LaCe$_{2}$In$_{2}$ [Imm2, No. 44] (under uniaxial strain of -1.6% in the [100] direction) was studied in DFT-PBEsol, where its magnetization M equals 0.23 μB per atom.
TiAl$_{4}$ [I4/m, No. 87] was studied in DFT-PBEsol, where its stiffness matrix element C33 equals 160.6 GPa, its stiffness matrix element C44 equals 62.63 GPa and its Poisson's ratio (Hill) equals 0.302.
Within MGGAC, SnSi$_{4}$O$_{9}$ [C2, No. 5] (at 6 gigapascals) (remark: doubtful) is found to have a reciprocal of the direction-averaged inverse hole effective mass of 2.351 m_0.
Within DFT-PBEsol, MnInGe [I4mm, No. 107] is found to have a ΔE$_{f}$ of 0.15 eV/atom.
Ti$_{2}$ScN [R$\bar{3}$m, No. 166] was studied in r2SCAN+rVV10, where its average volume per atom equals 14.9 Å3/atom.
RuPt$_{2}$NiAl$_{4}$ [Cmmm, No. 65] was studied in MS2 (remark: doubtful: it includes the strain energy of another functional's geometry), where its ΔE$_{f}$ equals -0.86 eV/atom.
Within mBJ, zinc-blende BeS [F$\bar{4}$3m, No. 216] (-0.75% isotropic strain within the (111) plane) is found to have a reciprocal of the direction-averaged inverse hole effective mass of 0.553 m_0.
Within PBEsol+DMFT, Co$_{2}$PtAl$_{4}$ [Imm2, No. 44] is found to have a long-time d-shell moment in the paramagnet (maximum over sites) of 0.202 Bohr magnetons, a largest instantaneous d-shell moment m$_{inst}$ of 1.367 Bohr magnetons and a mass enhancement m*/m of 1.337.